Computed values

MgZn3O4 in Amm2, (010) surface, 11.7 Å film by PBE+D3(BJ) (remark: doubtful: the cell's symmetry or starting geometry may have kept it from a lower structure) → E_vac − E_CBM 5.47 eV
(112̄0)-oriented LiSbTe₂ surface in R3̄m, no. 166, 8.5 Å thick by DFT-PBE → E_vac − E_CBM 3.99 eV
3R-zirconium(II) chloride, two-dimensional structure, thickness of 2 layers by PBE+D3(BJ) → E_vac − E_CBM 3.10 eV
(001)-oriented rocksalt silver monochloride surface in Fm3̄m, no. 225, 10.9 Å thick by DFT-PBEsol → E_vac − E_CBM 4.52 eV; vs observed: AgCl (Fm-3m): electron affinity 3 eV
ScBiSSeTe, two-dimensional structure by DFT-PBEsol (remark: doubtful) → E_vac − E_CBM 4.96 eV
ordered Al₀.₃₇₅Ga₀.₆₂₅Te₀.₂₅Se₀.₂₅S₀.₅, two-dimensional structure by PBE0+D3(BJ)-ATM (remark: doubtful) → E_vac − E_CBM 3.21 eV
aluminum(III) oxide, (0001) surface slab, ca. 9 Å thick, outermost aluminum exchanged for gallium by AM05 → E_vac − E_CBM 2.26 eV
(112̄0)-oriented GeSi₂ surface in P3m1, no. 156, 7.8 Å thick hydrogen-passivated film by rSCAN → E_vac − E_CBM 3.39 eV
(110)-oriented HfSnS₄ surface in Imma, no. 74, 10.4 Å thick by DFT-PBE → E_vac − E_CBM 5.17 eV
(100)-oriented magnesium titanium trioxide surface in C2/m, no. 12, 12.7 Å thick by PBE+U → E_vac − E_CBM 3.69 eV
(112̄0)-oriented KCaCO₃F surface in P6̄m2, no. 187, 10.3 Å thick by vdW-DF2 → E_vac − E_CBM 1.97 eV
ordered InBr₀.₅Cl₀.₅, two-dimensional structure by HSE06@PBE (remark: doubtful) → E_vac − E_CBM 2.32 eV